DFT results

LiTl in Pm-3m, r2SCAN structure by r2SCAN with spin–orbit coupling + Boltzmann transport with a constant mean free path (remark: not checked against measurements) → Δρ⊥/ρ0 (orbital, averaged over three axes, Bλ = 100 T·nm) 0.72 %, Δρ⊥/ρ0 (orbital, averaged over three axes, Bλ = 1000 T·nm) 24 %, three-axis-averaged longitudinal orbital magnetoresistance at Bλ = 100 T·nm 0.20 %, three-axis-averaged longitudinal orbital magnetoresistance at Bλ = 1000 T·nm 7.7 %
initially bare wurtzite ZnO(10-10), after adsorbing 3.0 HCl per nm², 1.34 nm² cell by HSE06//r2SCAN+rVV10 → slab VBM vs. vacuum -7.55 eV, conduction band edge position of the slab vs. vacuum -4.94 eV
amorphous In-Ga-Zn oxide (In:Ga:Zn = 4:2:3), In atom (bonded to 6 O at 2.13 to 2.35 Å), defect-free, quenched sample 5 by r2SCAN with semicore states (remark: such values missed their lab check, which had only other elements; a learned potential made the glass) → ¹¹⁵In quadrupolar coupling constant C_Q -158 MHz
reaction SiH₄* + Cl* → SiH₃* + HCl* on Si-terminated tetragonal MoSi₂(112) by RPBE//rev-vdW-DF2 (remark: not checked against measurements) → surface reaction energy ΔE, each adsorbate in its own cell 0.65 eV
amorphous SiO2 with 4.1 OH per nm², C atom (in C4H10AlO; bonded to 3 H and Al) of reacted AlMe2(OiPr) (split into C4H10AlO (on O) and CH3 (on Si)), coverage 0.69 per nm² by r2SCAN ΔSCF on r2SCAN+rVV10 geometries (remark: its lab check passed, but had no case like this; one small patch, and a learned potential made the glass; the surface is metastable, as it has a lower form; other products may be lower) → C 1s core-electron binding energy (CEBE) from the adsorbate-free substrate's vacuum level on a scale anchored to one measured line 289.62 eV
transition state 2 of the aqueous-phase Si(OH)₃-OSiH₃ + H₃PO₄ reaction (Si–O scission, cluster model of SiO₂), 3 further explicit waters, etchant at 1 mol/L, associative path; at this point: H transfer by ωB97M-V/SMD//B3LYP-D4 → Wiberg index of the scissile Si–O bond to the leaving group 0.45, q_IAO(central Si) 1.87 e, IAO-derived partial atomic charge on the O being displaced -0.91 e
O-precovered Ru(0001) (0.25 ML, hcp sites, 2×2), S atom (bonded to H and C, and to Ru of the surface; donating an H bond to O) of intact adsorbed EtSH, surface coverage 0.99 nm⁻² by PBEsol ΔSCF on r2SCAN+rVV10 geometries (remark: not checked against measurements) → core-level S 2p3/2 binding-energy shift (relative to S bonded to H and C in gaseous EtSH, after adding the adsorbate-free surface's work function) -0.64 eV
cubic ordered InAs₀.₂₅P₀.₇₅ in P-43m, no. 215, B_{P} center, ordered phase of the alloy, optimal growth conditions for incorporation, chemical potentials of -0.28 eV (B) and -0.7 eV (P) relative to their elemental references by r2SCAN+rVV10 with HSE06 band edges (remark: the defect may not keep this charge in a larger cell; not checked against measurements) → ΔEf(q = +1) with the Fermi energy at the VBM 3.92 eV